formula; symmetry; method; 450 nm reflectance [%]; 550 nm reflectance [%]; 633 nm reflectance [%]; 650 nm reflectance [%]
cubic Ta₃CaSr₄O₁₂; Im3̄m, #229; r2SCAN; 10; 7; 8; 8
tetragonal InHf₂ScN; P4/mmm, #123; r2SCAN; 55; 52; 43; 42
cubic GaIrRuSc; F4̄3m, #216; r2SCAN; 34; 50; 48; 46
tetragonal Bi₂AuLa; P4/nmm, #129; r²SCAN+rVV10; 58; 60; 61; 61
Y2AuIn; Amm2; r2SCAN; 38; 54; 58; 58
monoclinic Al₅Zn₂Ag₅; C2/m, #12; r2SCAN; 78; 78; 78; 78
tetragonal Mn₄ZrCaSi₄; P4/mmm, #123; r2SCAN; 47; 50; 49; 50
tetragonal Al₂Pd₅Sc; I4/mmm, #139; r2SCAN; 57; 53; 49; 48
trigonal TaHf₃C₂As₂; P3m1, #156; r2SCAN; 38; 45; 50; 51
monoclinic PtCuTe₄; P2/m, #10; r²SCAN+rVV10; 68; 70; 71; 72
hexagonal Zn₃AuPt₂Hf₃; P6̄2m, #189; r2SCAN; 55; 57; 54; 53
orthorhombic Rh₃SrGe₂; Imma, #74; r2SCAN; 46; 57; 56; 56
tetragonal Cd₃La₄Li; I4/mmm, #139; r2SCAN; 56; 52; 58; 58
orthorhombic PtRhZr₄; Cmmm, #65; r2SCAN; 55; 60; 64; 64
orthorhombic Zn₄Cu₄Y₃; Immm, #71; r2SCAN; 60; 58; 67; 69
Ge3Se4; C2/m; r2SCAN; 45; 43; 40; 39
tetragonal Ga₂MnNb; P4/mmm, #123; r2SCAN; 45; 51; 56; 57
Y2NiRh3Ga4; P-4m2; r2SCAN; 55; 55; 56; 57
tetragonal tantalum diboride (TaB₂); I4₁/amd, #141; r2SCAN; 72; 81; 80; 80
monoclinic Bi₄Pd₂Ni; C2/m, #12; r2SCAN; 64; 69; 70; 70
orthorhombic PtErGe₂; Immm, #71; r2SCAN; 47; 47; 49; 49
tetragonal Al₄Mn₂Sc; I4/mmm, #139; r2SCAN; 46; 48; 48; 48
orthorhombic SnWTa₁₄; Cmmm, #65; r2SCAN; 47; 50; 55; 56
tetragonal Ga₅RhLa; P4/mmm, #123; r2SCAN; 57; 61; 61; 61